Simulation summary

Compound; Space group; System; Method; Remark; Result
Rh2O3(II); -; (100) surface plane, 14.5 Å film; r²SCAN+SOC; -; electron affinity χ 3.93 eV
SrSnCdSb2; Cmc21; -; DFT (r2SCAN); -; computed E_g 0.00 eV
Sc6Se5S; C2/m; -; DFT (r2SCAN); -; cell volume per atom 20.1 Å3/atom
LuAl3C3; P63/mmc; neutral Al monovacancy (VAl) (3-fold site), 56-atom cell, from the pure elements; PET-OMat-S (machine-learned potential); -; formation enthalpy 4.85 eV
enargite-type Cu3PS4; -; Sb on the S site (SbS) (site 1 of 3), 1 in 16; hybrid DFT (HSE06); -; "computed highest occupied to lowest unoccupied eigenvalue gap 0.615 eV; net spin magnetisation per cell 1 μB; largest local magnetic moment (spin contribution) 0.214 μB"
Rb2PdF3Cl; Amm2; (110) surface plane, 3.5 Å film; r²SCAN+SOC; doubtful: it includes the strain energy of another functional's geometry; surface energy γ 0.18 J/m^2
MgHg3SeTe3; R3m; (11-20) surface plane, 11.3 Å film; WC; doubtful: it includes the strain energy of another functional's geometry; surface energy γ 0.25 J/m^2
MoCu4; I4/mmm; (110) surface plane, 3.6 Å film; r²SCAN+SOC; -; density of electronic states g(E) within roughly 0.2 eV on either side of the Fermi level 0.343 states/eV per atom
L12 Pt3Ag; Pm-3m; Li substituting for Pt, 1 in 24; optB88-vdW; doubtful: it includes the strain energy of another functional's geometry; substitution energy E_sub -1.04 eV
CsKSiH6; F-43m; (110) surface plane, 5.7 Å film; HISS+SOC; -; ionisation energy 5.11 eV
Li2BaSiTe4; I-42m; neutral Si-on-Li antisite, 32-atom cell, from the pure elements; DFT (PBEsol); -; formation enthalpy 3.33 eV
RbKC2; Pnma; (010) surface, 14.3 Å film; DFT (r2SCAN); -; surface energy γ 0.29 J/m^2
chalcopyrite ZnSnAs2; -; Pt on the Sn site (PtSn), 1 in 8; DFT-LDA; doubtful: it includes the strain energy of another functional's geometry; substitution energy E_sub 0.88 eV
Sc2Pd5Au5; C2/m; neutral Pd monovacancy (VPd) (next to 5 Au, 4 Pd and 3 Sc), 36-atom cell, from the pure elements; DFT (r2SCAN); -; formation enthalpy 1.45 eV
HfVF6; Fm-3m; Nb on the vanadium site (Nb_V), 1 in 4; DFT (r2SCAN); -; largest local magnetic moment (spin contribution) 2.442 μB
MgMn2P2O8F2; P1; -; PBEsol+DMFT; -; "largest screened d-shell local moment in the paramagnetic phase 3.929 μB; largest instantaneous d-electron local moment 4.001 μB"